First-principles data

the gas-phase dissociative electron attachment e⁻ + pyrrolidine → C4H8N (SMILES [CH]1CCCN1) + H⁻; ωB97M-V//ωB97X-D3(BJ) (remark: not checked against measurements); thermochemical threshold Eth(0 K) 3.02 eV
gas-phase dissociative electron attachment e⁻ + PH(NHMe)2 → P(NHMe)2⁻ + H; r²SCAN-D4//ωB97X-D3(BJ) (remark: not checked against measurements); thermochemical threshold Eth(0 K) 2.72 eV
gas-phase dissociative ionization e⁻ + Ti(NH2)(NMe2) → Ti(NMe2)⁺ + NH2 + 2 e⁻; CCSD(T)//ωB97X-D3(BJ) (remark: not checked against measurements; a structure keeps a stray imaginary mode); thermochemical threshold Eth(0 K) 10.16 eV
e + BiF → Bi+ + F- + e (ion-pair production, gas phase); PBE0-D3(BJ)//ωB97X-D3(BJ) (remark: not checked against measurements; an atom's spin-orbit lowering may be too small); thermochemical threshold Eth(0 K) 8.00 eV
the gas-phase dissociative electron attachment e⁻ + Si2H5Cl → Si2H5 + Cl⁻, parent molecule: chlorodisilane; CCSD(T)//ωB97X-D3(BJ) (remark: not checked against measurements); thermochemical threshold Eth(0 K) 0.96 eV
the gas-phase dissociative electron attachment e⁻ + SnMeBr3 → SnBr3 + CH3⁻; ωB97M-V//ωB97X-D3(BJ) (remark: not checked against measurements); thermochemical threshold Eth(0 K) 2.74 eV
the gas-phase dissociative ionization e⁻ + GeF3Cl → GeF2Cl⁺ + F + 2 e⁻; r²SCAN-D4//ωB97X-D3(BJ) (remark: not checked against measurements); thermochemical threshold Eth(0 K) 14.63 eV
the gas-phase dissociative ionization e⁻ + BH(CO) → BH⁺ + CO + 2 e⁻; ωB97M-V//ωB97X-D3(BJ) (remark: not checked against measurements); thermochemical threshold Eth(0 K) 11.66 eV
EI fragmentation InBr + e⁻ → Br⁺ + In + 2e⁻ in the gas phase; PBE0-D3(BJ)//ωB97X-D3(BJ) (remark: not checked against measurements); thermochemical threshold Eth(0 K) 15.61 eV
appearance of I⁺ from gaseous WO2I2 under electron impact (co-products: WO2I + 2 e⁻); PBE0-D3(BJ)//ωB97X-D3(BJ) (remark: not checked against measurements; includes a large, rough spin-orbit shift); thermochemical threshold Eth(0 K) 13.65 eV
electron-impact fragmentation of AsO(OH) gas into the positive ion AsO⁺ and the negative ion OH⁻; B2GP-PLYP-D3(BJ)//ωB97X-D3(BJ) (remark: not checked against measurements); thermochemical threshold Eth(0 K) 10.41 eV
dissociative electron attachment to gas-phase CCl2Br yielding CCl2⁻ + Br; CCSD(T)//ωB97X-D3(BJ) (remark: not checked against measurements); thermochemical threshold Eth(0 K) 0.55 eV
the gas-phase dissociative ionization e⁻ + AsCl2(SH) → AsCl2 + SH⁺ + 2 e⁻; CCSD(T)//ωB97X-D3(BJ) (remark: not checked against measurements); thermochemical threshold Eth(0 K) 12.81 eV
gas-phase dissociative electron attachment e⁻ + RuMe(CO)2 → Ru(CO)2⁻ + CH3; ωB97M-V//ωB97X-D3(BJ) (remark: not checked against measurements; unsure, as CCSD(T) disagrees); thermochemical threshold Eth(0 K) 1.12 eV
the gas-phase dissociative ionization e⁻ + CrCl4 → CrCl3 + Cl⁺ + 2 e⁻; r²SCAN-D4//ωB97X-D3(BJ) (remark: not checked against measurements); thermochemical threshold Eth(0 K) 16.00 eV
PF3⁺ + RuH + 2e⁻ fragmentation channel of gas-phase RuH(PF3) under electron impact; PBE0-D3(BJ)//ωB97X-D3(BJ) (remark: not checked against measurements); thermochemical threshold Eth(0 K) 13.22 eV